{"compound": "Ni9 Pt1 V2", "space_group": "No. 123", "method": "r2SCAN meta-GGA", "nearest neighbours (V–Ni) [Å]": 2.40, "nearest neighbours (Ni–Ni) [Å]": 2.46, "nearest neighbours (Ni–Pt) [Å]": 2.51}
{"compound": "Cu1 F8 H2 Sn1", "space_group": "No. 2", "method": "r2SCAN+rVV10", "nearest neighbours (H–F) [Å]": 1.01, "nearest neighbours (Cu–F) [Å]": 1.88, "nearest neighbours (Sn–F) [Å]": 1.90}
{"compound": "Ge2 Hf1 Ni1", "space_group": "No. 129", "method": "r2SCAN meta-GGA", "nearest neighbours (Ni–Ge) [Å]": 2.37, "nearest neighbours (Ge–Ge) [Å]": 2.68, "nearest neighbours (Hf–Ge) [Å]": 2.80}
{"compound": "Cu2 In5 Sr1", "space_group": "No. 71", "method": "r2SCAN meta-GGA", "nearest neighbours (Cu–In) [Å]": 2.61, "nearest neighbours (Sr–Cu) [Å]": 3.52}
{"compound": "KAg2YF6", "space_group": "R3", "method": "r2SCAN meta-GGA", "nearest neighbours (Y–F) [Å]": 2.17, "nearest neighbours (Ag–F) [Å]": 2.34, "nearest neighbours (K–F) [Å]": 2.57}
{"compound": "Ge2 V2 Y1", "space_group": "No. 139", "method": "r2SCAN meta-GGA", "nearest neighbours (Ge–Ge) [Å]": 2.51, "nearest neighbours (V–Ge) [Å]": 2.54, "nearest neighbours (Y–Ge) [Å]": 3.04}
{"compound": "BaGaSn2", "space_group": "P21/m", "method": "r2SCAN meta-GGA", "nearest neighbours (Ga–Sn) [Å]": 2.73, "nearest neighbours (Ba–Sn) [Å]": 3.47}
{"compound": "Sc7 Te1", "space_group": "No. 63", "method": "r2SCAN meta-GGA", "nearest neighbours (Sc–Te) [Å]": 2.94, "nearest neighbours (Sc–Sc) [Å]": 3.09}
{"compound": "Cd1 Cs2 P2 Rb2", "space_group": "No. 166", "method": "r2SCAN+rVV10", "nearest neighbours (Cd–P) [Å]": 2.39, "nearest neighbours (Cs–P) [Å]": 3.54, "nearest neighbours (Rb–P) [Å]": 3.56}
{"compound": "NaIn2SbO6", "space_group": "R3", "method": "r2SCAN meta-GGA", "nearest neighbours (Sb–O) [Å]": 1.99, "nearest neighbours (In–O) [Å]": 2.10, "nearest neighbours (Na–O) [Å]": 2.24}
{"compound": "Hf6FePt2", "space_group": "Amm2", "method": "r2SCAN meta-GGA", "nearest neighbours (Hf–Fe) [Å]": 2.49, "nearest neighbours (Hf–Pt) [Å]": 2.76}
{"compound": "Ba9 In3 N2", "space_group": "No. 164", "method": "r2SCAN meta-GGA", "nearest neighbours (Ba–N) [Å]": 2.58, "nearest neighbours (Ba–In) [Å]": 3.96}